Computed values

Tl3Y2AcSe6 (C2/m)
functional: r2SCAN+rVV10
occupied Ac 5f band center relative to the valence band maximum: -2.36 eV
Se 4p orbital occupancy per atom: 4.6
occupied Se 4p band center relative to the valence band maximum: -2.43 eV

Br8 Ce1 Rb1 Zn2 (R-3)
functional: r2SCAN+U
occupied Zn 3d band center relative to the valence band maximum: -6.05 eV
Br 4p orbital occupancy per atom: 5.5
occupied Br 4p band center relative to the valence band maximum: -1.94 eV

Ga2 Ni1 S4 (P-3m1)
functional: r2SCAN+rVV10
occupied S 3p band center relative to the valence band maximum: -3.99 eV

Gd1 Rb1 Se3 Zn1 (Cmcm)
functional: r2SCAN+rVV10
occupied Zn 3d band center relative to the valence band maximum: -6.40 eV
Se 4p orbital occupancy per atom: 4.9
occupied Se 4p band center relative to the valence band maximum: -1.71 eV